Relaxed structures from a DFT study of the gas-phase abstraction W((CH3)3CN)2(N(CH3)2)2 + H → W(CH3C(CH2)(CH3)N)((CH3)3CN)(N(CH3)2)2 + H2

They can include metastable forms and fragments. Learned potentials proposed many of the starting structures.

The reactants' complex (12 C, 31 H, 4 N and 1 W atoms, doublet), relaxed in ωB97X-D3(BJ):
48
pbc="F F F"
W -0.483 -0.343 0.414
C 0.286 2.151 -2.286
H 0.685 3.042 -2.798
H -0.581 1.777 -2.852
H 1.059 1.368 -2.284
C -0.124 2.482 -0.843
C 1.093 2.969 -0.047
H 0.813 3.158 1.001
H 1.878 2.199 -0.056
H 1.504 3.898 -0.476
C -1.226 3.551 -0.836
H -1.533 3.776 0.198
H -0.874 4.486 -1.303
H -2.109 3.194 -1.389
N -0.653 1.28 -0.242
C 3.052 -0.017 1.952
H 2.868 1.029 1.666
H 2.48 -0.224 2.869
H 4.126 -0.142 2.167
C 2.61 -0.966 0.829
C 3.373 -0.659 -0.468
H 4.456 -0.814 -0.333
H 3.024 -1.314 -1.281
H 3.204 0.385 -0.774
C 2.853 -2.423 1.254
H 2.539 -3.117 0.459
H 3.92 -2.599 1.463
H 2.274 -2.655 2.161
N 1.206 -0.766 0.59
C -2.268 -1.554 -1.712
H -3.013 -0.922 -1.207
H -2 -1.044 -2.659
H -2.753 -2.513 -1.981
N -1.108 -1.775 -0.866
C -0.179 -2.689 -1.513
H -0.693 -3.631 -1.786
H 0.245 -2.265 -2.446
H 0.651 -2.932 -0.841
C -3.176 -1.781 1.55
H -2.729 -2.596 0.963
H -2.908 -1.926 2.613
H -4.277 -1.803 1.474
N -2.643 -0.523 1.095
C -3.393 0.635 1.513
H -2.947 1.538 1.08
H -3.384 0.716 2.615
H -4.447 0.535 1.196
H -0.7 -0.178 2.158
